Simulation summary

Boltzmann equation in r²SCAN run on Cs4GaAlBi4 (space group #62), temperature: 300 finished: mean lattice thermal conductivity in r2SCAN at 300 K = 0.23 W/(m K), lattice thermal conductivity in its worst direction at 300 K by the Boltzmann equation in r2SCAN = 0.19 W/(m K), ratio of the best direction's lattice thermal conductivity to the worst's at 300 K by the Boltzmann equation in r2SCAN = 1.31, mean width of the phonons, as a share of their frequency, at 300 K by the Boltzmann equation in r2SCAN = 3.66 %, share of the lattice thermal conductivity that is tunnelling between modes at 300 K by the Boltzmann equation in r2SCAN = 27.52 %
Boltzmann equation in r²SCAN run on Si3Te5S (space group P21/c), temperature: 300 finished: mean lattice thermal conductivity in r2SCAN at 300 K = 0.72 W/(m K), lattice thermal conductivity in its worst direction at 300 K by the Boltzmann equation in r2SCAN = 0.48 W/(m K), ratio of the best direction's lattice thermal conductivity to the worst's at 300 K by the Boltzmann equation in r2SCAN = 1.77, mean width of the phonons, as a share of their frequency, at 300 K by the Boltzmann equation in r2SCAN = 1.38 %, share of the lattice thermal conductivity that is tunnelling between modes at 300 K by the Boltzmann equation in r2SCAN = 16.17 %